DFT results

Q: What does PET-OMAD-S (machine-learned potential) give for TiIrRhCu in F-43m?
A: The Hill shear modulus is 68.30 GPa, the E_VRH is 185.9 GPa, the C11 is 261.9 GPa, the C12 is 203.3 GPa, the C44 is 118.9 GPa and the Hill-averaged Poisson ratio is 0.361.

Q: What does PBEsol give for Pt8Co2ZnHg in I4/mmm?
A: The B0 is 241 GPa.

Q: What does CHGNet 0.3.0 (machine-learned potential) give for monoclinic tungsten diarsenide (WAs2) in #12 ((001) biaxial strain, ε = -0.5%)?
A: The strain energy is 0.333 meV per atom and the ⟨σ∥⟩ (tension positive) is -0.565 GPa.

Task: estimate the PET-OMAD-S (machine-learned potential) result for tetragonal W3TaSi8 (tungsten tantalum silicide) in #123.
Answer: enthalpy of formation -0.46 eV atom⁻¹

Q: What does PBEsol give for monoclinic intermetallic Cs3RbAu2Bi2 in #6 (remark: without LO-TO splitting)?
A: The highest-frequency Γ mode without LO–TO splitting is 150 cm⁻¹.

Q: What does r2SCAN+D3(BJ)+SOC give for trigonal LiZnBiF6 (lithium zinc bismuth fluoride) in #143?
A: The effective mass of electrons is 2.09 m_0.

Q: What does DD-r2SCANH give for trigonal CsScCdI6 (cesium scandium cadmium iodide) in #149?
A: The theoretical bandgap energy is 4.39 eV.

Q: What does r2SCAN+SOC give for monoclinic AgSr2LaSe4 (silver strontium lanthanum selenide) in #10?
A: The volume per atom is 28.8 Å3/atom.

Q: What does GFN1-xTB (tight binding) give for GaAl3P3Sb in Amm2?
A: The θD from elastic constants is 367.4 K.

Q: What does r2SCAN give for AgHgPO4 in Pc (remark: doubtful: two programs disagree under PBEsol)?
A: The theoretical min. direct gap is 1.629 eV.

Q: What does HSE06 give for triclinic ordered ScTe0.5Se1.5 in #1?
A: The volume per atom is 26.2 Å3/atom.

Task: estimate the PBEsol result for D019 WCo3 in P63/mmc (-3% uniaxial strain along [0001], other dimensions held).
Answer: lowest zone-center optical phonon frequency (negative if imaginary) 112.2 cm⁻¹

Task: estimate the MS2 result for InAlPAs in R3m (-1% biaxial strain in the (0001) plane).
Answer: volume per atom 23.9 Å3/atom

Task: estimate the BEEF-vdW result for monoclinic Ba2BiTaO6 (+2% strain along [001], no Poisson relaxation).
Answer: strain energy 3.847 meV per atom and applied uniaxial stress (σ > 0 for tension) 4.021 GPa

Q: What does PBEsol give for monoclinic In3GaAs2Sb2 in #12?
A: The theoretical bandgap energy is 0.00 eV.

Task: estimate the AM05 result for cubic SrMgAlNbO6 in #216 (remark: doubtful).
Answer: hole eff. mass (directional harmonic avg.) 1.277 m_0

Task: estimate the MS-PBEl result for rhombohedral MgCrH6 (magnesium chromium hydride) in #148.
Answer: net magnetic moment μ 0.29 μB/atom

Q: What does PET-MAD-S 1.6 (machine-learned potential) give for rhombohedral ordered W0.5Mo0.5O3 in #160?
A: The lowest zone-center optical phonon frequency (negative if imaginary) is -59.16 cm⁻¹.

Q: What does TASK give for Al3PSb2 in I-4m2?
A: The theoretical min. direct gap is 1.808 eV.

Task: estimate the r2SCAN+D3(BJ)+SOC result for tetragonal MoGaSb (molybdenum gallium antimonide) in #107.
Answer: enthalpy of formation -0.07 eV atom⁻¹

Task: estimate the r2SCAN+D3(BJ)-ATM result for monoclinic Na2ThBr5Cl in #8.
Answer: highest zone-center phonon frequency of the computed cell 254.4 cm⁻¹ and ΔH_mix relative to Na2ThBr6 (P-31m) and Na2ThCl6 (P-31m) 1.007 meV per atom

Task: estimate the vdW-DF3-opt2 result for CdZn2S2Se in Imm2.
Answer: theoretical min. direct gap 0.999 eV

Q: What does r2SCAN+rVV10 give for hexagonal intermetallic LaIr3Ni2 in #191?
A: The volume per atom is 16.1 Å3/atom.

Q: What does B1WC give for cubic calcium metasilicate perovskite ((110) biaxial strain, ε = +4.5%) (remark: without LO-TO splitting)?
A: The highest-frequency Γ mode without LO–TO splitting is 720 cm⁻¹.